DFT results

Compound	System	Theory	Remark	Result
Sc(C₅H₅)₃ in the solid state	molecular crystal, space group P212121, 4 formula units per primitive cell, hypothetical packing copied from the Yb analogue	r²SCAN-D4//rev-vdW-DF2	the same calculation in rev-vdW-DF2 missed its lab check on differences between like compounds; melting and decomposition are ignored; this method overstates metal-organics' vapor pressures, on average over tenfold	log10 of the vapor pressure in Pa (25 °C) -2.3; log10 of the vapor pressure in Pa (125 °C) 2.1; log10 of the vapor pressure in Pa (175 °C) 3.6; log10 of the vapor pressure in Pa (225 °C) 4.8; sublimation temperature at a vapor pressure of 1 Torr 397 K
solid Ga2(C11H24Te2)Cl6 (C11H24Te2 has SMILES CC(C)(C)[Te]CCC[Te]C(C)(C)C)	molecular crystal in the P1̄ structure, primitive cell of 2 formula units	r²SCAN-D4//rev-vdW-DF2	the same calculation in rev-vdW-DF2 missed its lab check on differences between like compounds; melting and decomposition are ignored; this method overstates metal-organics' vapor pressures, on average over tenfold	log10 of the vapor pressure in Pa (25 °C) -12.3; log10 of the vapor pressure in Pa (275 °C) 1.7; log10 of the vapor pressure in Pa (325 °C) 3.1; log10 of the vapor pressure in Pa (375 °C) 4.2; sublimation temperature at a vapor pressure of 1 Torr 563 K
solid C12H28GeO4 (SMILES CC(C)[O][Ge]([O]C(C)C)([O]C(C)C)[O]C(C)C)	molecular crystal, space group I41/a, 2 formula units per primitive cell	r²SCAN-D4//rev-vdW-DF2	the same calculation in rev-vdW-DF2 missed its lab check on differences between like compounds; melting and decomposition are ignored	log10 of the vapor pressure in Pa (0 °C) 1.4; log10 of the vapor pressure in Pa (25 °C) 2.9; log10 of the vapor pressure in Pa (50 °C) 4.1; log10 of the vapor pressure in Pa (100 °C) 6.0; sublimation temperature at a vapor pressure of 1 Torr 285 K
solid Mo(C5H12N2S)(CO)5 (C5H12N2S has SMILES CN(C)C(=S)N(C)C)	molecular crystal in the P21/c structure, primitive cell of 4 formula units	r²SCAN-D4//rev-vdW-DF2	the same calculation in rev-vdW-DF2 missed its lab check on differences between like compounds; melting and decomposition are ignored; this method overstates metal-organics' vapor pressures, on average over tenfold	log10 of the vapor pressure in Pa (25 °C) -2.2; log10 of the vapor pressure in Pa (75 °C) 0.8; log10 of the vapor pressure in Pa (125 °C) 3.0; log10 of the vapor pressure in Pa (175 °C) 4.7; sublimation temperature at a vapor pressure of 1 Torr 377 K
solid Cu(C8H5F3NO)2 (C8H5F3NO has SMILES [O-]C(=Cc1ccccn1)C(F)(F)F)	molecular crystal in the P1̄ structure, primitive cell of 2 formula units	PBE0-D4//rev-vdW-DF2	the same calculation in rev-vdW-DF2 missed its lab check on differences between like compounds; melting and decomposition are ignored; this method overstates metal-organics' vapor pressures, on average over tenfold	log10 of the vapor pressure in Pa (25 °C) -5.2; log10 of the vapor pressure in Pa (125 °C) 0.7; log10 of the vapor pressure in Pa (175 °C) 2.6; log10 of the vapor pressure in Pa (225 °C) 4.2; sublimation temperature at a vapor pressure of 1 Torr 434 K
solid B3N3H6 (SMILES B1NBNBN1)	molecular crystal, P43212, Z = 4 (primitive cell)	r²SCAN-D4//rev-vdW-DF2	the same calculation in rev-vdW-DF2 missed its lab check on differences between like compounds; melting and decomposition are ignored	log10 of the vapor pressure in Pa (-100 °C) -1.2; log10 of the vapor pressure in Pa (-50 °C) 2.1; log10 of the vapor pressure in Pa (0 °C) 4.2; log10 of the vapor pressure in Pa (25 °C) 4.9; sublimation temperature at a vapor pressure of 1 Torr 223 K
solid Cu3(C5HF6N2)3 (C5HF6N2 has SMILES FC(F)(F)c1cc(C(F)(F)F)[n-]n1)	molecular crystal in the P1̄ structure, primitive cell of 2 formula units	r²SCAN-D4//rev-vdW-DF2	the same calculation in rev-vdW-DF2 missed its lab check on differences between like compounds; melting and decomposition are ignored; this method overstates metal-organics' vapor pressures, on average over tenfold; a very soft mode may overstate the entropy and pressure	log10 of the vapor pressure in Pa (25 °C) -8.3; log10 of the vapor pressure in Pa (100 °C) -2.6; log10 of the vapor pressure in Pa (150 °C) 0.0; log10 of the vapor pressure in Pa (200 °C) 2.1; sublimation temperature at a vapor pressure of 1 Torr 474 K
solid Pb(Me)4	molecular crystal, space group Pa-3, 8 formula units per primitive cell	r²SCAN+rVV10//rev-vdW-DF2	the same calculation in rev-vdW-DF2 missed its lab check on differences between like compounds; melting and decomposition are ignored; the crystal has an imaginary mode	log10 of the vapor pressure in Pa (-125 °C) -3.8; log10 of the vapor pressure in Pa (-75 °C) 0.9; log10 of the vapor pressure in Pa (-25 °C) 3.6; log10 of the vapor pressure in Pa (25 °C) 5.4; sublimation temperature at a vapor pressure of 1 Torr 218 K
solid Ru(C5H4Me)(CO)2I	molecular crystal in the P1̄ structure, primitive cell of 2 formula units	PBE0-D4//rev-vdW-DF2	the same calculation in rev-vdW-DF2 missed its lab check on differences between like compounds; melting and decomposition are ignored; this method overstates metal-organics' vapor pressures, on average over tenfold	log10 of the vapor pressure in Pa (25 °C) -0.8; log10 of the vapor pressure in Pa (50 °C) 0.5; log10 of the vapor pressure in Pa (100 °C) 2.5; log10 of the vapor pressure in Pa (150 °C) 4.1; sublimation temperature at a vapor pressure of 1 Torr 362 K
solid W(C4H6F3O)4O (C4H6F3O has SMILES CC(C)([O-])C(F)(F)F)	molecular crystal in the C2/c structure, primitive cell of 2 formula units	PBE0-D4//rev-vdW-DF2	the same calculation in rev-vdW-DF2 missed its lab check on differences between like compounds; melting and decomposition are ignored; this method overstates metal-organics' vapor pressures, on average over tenfold; a very soft mode may overstate the entropy and pressure	log10 of the vapor pressure in Pa (25 °C) -0.2; log10 of the vapor pressure in Pa (100 °C) 3.3; log10 of the vapor pressure in Pa (150 °C) 5.0; log10 of the vapor pressure in Pa (200 °C) 6.3; sublimation temperature at a vapor pressure of 1 Torr 343 K
solid C3H9NOSi (SMILES CC(C)=NO[SiH3])	molecular crystal in the P21/c structure, primitive cell of 4 formula units	rev-vdW-DF2	this method missed its lab check on differences between like compounds; melting and decomposition are ignored; this functional's sublimation energies depend on the pseudopotentials	log10 of the vapor pressure in Pa (-75 °C) -0.5; log10 of the vapor pressure in Pa (-25 °C) 2.8; log10 of the vapor pressure in Pa (25 °C) 4.9; sublimation temperature at a vapor pressure of 1 Torr 237 K
solid Sn2(OiPr)2Cl2	molecular crystal in the P21/c structure, primitive cell of 2 formula units	r²SCAN+rVV10//rev-vdW-DF2	the same calculation in rev-vdW-DF2 missed its lab check on differences between like compounds; melting and decomposition are ignored; the molecule's bonding changes as it leaves the crystal	log10 of the vapor pressure in Pa (25 °C) -5.8; log10 of the vapor pressure in Pa (125 °C) 0.2; log10 of the vapor pressure in Pa (175 °C) 2.2; log10 of the vapor pressure in Pa (225 °C) 3.8; sublimation temperature at a vapor pressure of 1 Torr 447 K